Calculated properties

- substitutional Ge at the Ga dangling-bond site (three N neighbours) near the interface between Si<sub>3</sub>N<sub>4</sub> and the polar faces of Al<sub>0.25</sub>Ga<sub>0.75</sub>N, in the Al<sub>0.25</sub>Ga<sub>0.75</sub>N layer, 0.6 Å from its metal-polar (0001) boundary with Si<sub>3</sub>N<sub>4</sub> (interface 1): hybrid DFT (HSE06) (remark: one site in one model; a hybrid's energy for a metal is a doubtful reference; not checked against measurements) passivation reaction energy (negative if exothermic) exchanging atoms with Ge and α-Ga (Fermi level at mid-gap of Al0.25Ga0.75N) 1.08 eV